Computed values

r²SCANh gives wallisite (TlPbCuAs2S5) (ISPIN = 1) a heat of formation of -0.4 eV/atom.